Calculated properties

Q: What does ωB97M-V with measured sublimation enthalpies and rev-vdW-DF2's formation energy of the solid give for the reaction Ti(C6H6)2(g) + 2 SiH2I2(g) → TiSi2(s) + C6H6(g) + 3 C2H2(g) + 2 H2(g) + 4 I(g) (remark: this method missed its lab check)?
A: The ΔH_r at 298 K is 10.42 eV.